{"compound": "ordered Hf0.8Zr0.2Se2", "system": "freestanding sheet", "method": "PBEsol", "electron affinity χ [eV]": 5.07}
{"compound": "InSe", "system": "sheet", "method": "PBEsol", "electron affinity χ [eV]": 4.36}
{"compound": "ordered Hf0.75Ti0.25S2", "system": "freestanding sheet, strained +1.5% along both in-plane axes", "method": "PBEsol", "electron affinity χ [eV]": 5.59}
{"compound": "ordered CdS0.5Se0.5", "system": "freestanding sheet", "method": "WC", "remark": "doubtful", "electron affinity χ [eV]": 4.58}